Computed values

When Ta$_\text{Hf}$-Sc$_\text{Hf}$ in ferroelectric orthorhombic HfO$_2$ (charge -1, spin 1/2, about C1 symmetry, nucleus: Ta with 7 O at 1.98 to 2.33 Å, part of the defect and with the most spin) is calculated with r2SCAN on HSE06 geometries (remark: the electron may be partly the host's own), the integrated spin magnetization in the atom's Voronoi volume is 0.681 electrons.
We ran r2SCAN on HSE06 geometries on a Ca$_\text{i}$ center in Si (charge 0, spin 1, about C3v symmetry, nucleus: Si with 4 Si at 2.34 to 2.36 Å, 4.56 Å from the atom with the most spin, mean of 6 alike) (remark: probably depends on the cell's size) and found that its integrated spin magnetization in the atom's Voronoi volume is 0.012 electrons.